Calculated properties

SrZnZr2N4 (Cmcm, #63)
functional: r2SCAN
F_vib(50 K): 60 meV/atom
F_vib(100 K): 58 meV/atom
F_vib(200 K): 48 meV/atom
F_vib(298 K): 29 meV/atom
F_vib(600 K): -64 meV/atom
F_vib(1000 K): -245 meV/atom

TbCrO4 (terbium chromate(V)) (I4122, #98)
functional: r²SCAN+U
F_vib(50 K): 69 meV/atom
F_vib(100 K): 67 meV/atom
F_vib(200 K): 57 meV/atom
F_vib(298 K): 40 meV/atom
F_vib(600 K): -50 meV/atom
F_vib(1000 K): -223 meV/atom